{"compound": "LiTaIrAl", "space_group": "F-43m", "method": "HSE06", "calculated direct band gap [eV]": 2.084}